DFT results

## CdZn2F6 (P42/mnm)
a fit to the RPA's screening (on r2SCAN's bands) results
screening wave vector: 1.44 Å⁻¹

## Mg2Ti3O8 (P63mc)
a fit to the RPA's screening (on r2SCAN's bands) results
screening wave vector: 1.40 Å⁻¹

## GeSeS (P21/c)
a fit to the RPA's screening (on r2SCAN's bands) results
screening wave vector: 1.16 Å⁻¹

## Mg2Hg7Se2S7 (Imm2)
a fit to the RPA's screening (on r2SCAN's bands) results
screening wave vector: 1.18 Å⁻¹

## CuAlTeS (Cc)
a fit to the RPA's screening (on r2SCAN's bands) results
screening wave vector: 1.23 Å⁻¹

## chalcopyrite-type ZnGeP2
a fit to the RPA's screening (on r2SCAN's bands) results
screening wave vector: 1.25 Å⁻¹

## orthorhombic InS
a fit to the RPA's screening (on r2SCAN's bands) results
screening wave vector: 1.23 Å⁻¹

## CuAlSi2N4 (I-4)
a fit to the RPA's screening (on r2SCAN's bands) results
screening wave vector: 1.45 Å⁻¹

## As4S4 (C2/c)
a fit to the RPA's screening (on r2SCAN's bands) results
screening wave vector: 1.22 Å⁻¹

## Na3AlTe3 (Cmce)
a fit to the RPA's screening (on r2SCAN's bands) results
screening wave vector: 1.06 Å⁻¹

## OsSbS (P21/c)
a fit to the RPA's screening (on r2SCAN's bands) results
screening wave vector: 1.40 Å⁻¹

## luzonite-type InGa3P4 (P-43m)
a fit to the RPA's screening (on r2SCAN's bands) results
screening wave vector: 1.23 Å⁻¹